{"compound": "MgPd4Sb", "space_group": "C2/m, No. 12", "method": "GGA-PBEsol", "density of states within about 0.4 eV of the Fermi level [states/eV per atom]": 0.394}
{"compound": "D019 Fe3Ga", "system": "Sc_{Ga}, substitution level 1/6", "method": "r²SCAN", "density of states within about 0.4 eV of the Fermi level [states/eV per atom]": 0.623, "spin polarisation near the Fermi level [%]": -42.39, "net spin moment of the cell [μB]": 45.21, "largest spin moment on one atom [μB]": 2.696}
{"compound": "NbSnPt2S8", "space_group": "C2/m", "system": "neutral Sn interstitial, 24-atom cell", "method": "TM", "remark": "doubtful: the average over energy may be far from the value at the Fermi level itself, and can even change the other way", "density of states within about 0.4 eV of the Fermi level [states/eV per atom]": 0.345}
{"compound": "Ca2Pt7ZnP3", "space_group": "I-4m2, No. 119", "system": "neutral V_{P} (4-fold site), 26-atom simulation cell", "method": "r2SCAN+SOC", "density of states within about 0.4 eV of the Fermi level [states/eV per atom]": 0.319}
{"compound": "Mo3Se3I", "space_group": "R-3, No. 148", "system": "neutral I_{Mo}, 28-atom simulation cell", "method": "optB88-vdW", "density of states within about 0.4 eV of the Fermi level [states/eV per atom]": 0.415}
{"compound": "HfTiMo2N4", "space_group": "C2/m, No. 12", "system": "neutral Hf_{Ti}, 32-atom simulation cell", "method": "r²SCAN", "density of states within about 0.4 eV of the Fermi level [states/eV per atom]": 0.380}
{"compound": "Pd13Al9", "space_group": "P-3m1, No. 164", "system": "Pt_{Pd} (site 1 of 4), substitution level 1/26", "method": "GGA-PBEsol", "density of states within about 0.4 eV of the Fermi level [states/eV per atom]": 0.314}
{"compound": "LaZnC", "space_group": "C2/m, No. 12", "system": "Al_{Zn}, substitution level 1/8", "method": "HSEsol", "density of states within about 0.4 eV of the Fermi level [states/eV per atom]": 0.531}
{"compound": "BaFeCoP2", "space_group": "I-4m2, No. 119", "method": "TM", "density of states within about 0.4 eV of the Fermi level [states/eV per atom]": 0.541}
{"compound": "VPt3Te8", "space_group": "P-3m1, No. 164", "system": "neutral v_{Pt} (site 2 of 2), 36-atom simulation cell", "method": "vdW-DF-cx", "density of states within about 0.4 eV of the Fermi level [states/eV per atom]": 0.620, "spin polarisation near the Fermi level [%]": 33.41, "net spin moment of the cell [μB]": 4.776, "largest spin moment on one atom [μB]": 1.809}
{"compound": "B19 TiPd", "system": "Au_{Pd}, substitution level 1/16", "method": "GGA-PBEsol", "density of states within about 0.4 eV of the Fermi level [states/eV per atom]": 1.168}
{"compound": "1T-VS2", "space_group": "P-3m1, No. 164", "system": "In_{V}, substitution level 1/9", "method": "optB88-vdW", "density of states within about 0.4 eV of the Fermi level [states/eV per atom]": 0.655, "spin polarisation near the Fermi level [%]": 24.63, "net spin moment of the cell [μB]": 5.922, "largest spin moment on one atom [μB]": 0.997}
{"compound": "ZnPbTi4N2", "space_group": "P-6m2, No. 187", "system": "O_{N}, 25% O-doped", "method": "HSE", "density of states within about 0.4 eV of the Fermi level [states/eV per atom]": 0.470}
{"compound": "PtCu3Al", "space_group": "R3m", "system": "neutral Pt-on-Al antisite, 35-atom cell", "method": "GGA-PBEsol", "density of states within about 0.4 eV of the Fermi level [states/eV per atom]": 0.366}
{"compound": "MgScGa", "space_group": "P31m, No. 157", "method": "GGA-PBEsol", "density of states within about 0.4 eV of the Fermi level [states/eV per atom]": 0.436}
{"compound": "ordered Sc2Te0.75Se0.25", "space_group": "Amm2, No. 38", "method": "HSE", "density of states within about 0.4 eV of the Fermi level [states/eV per atom]": 0.662, "energy of mixing from Sc2Te and Sc2Se in the I4/mmm structure [meV/atom]": 13.70}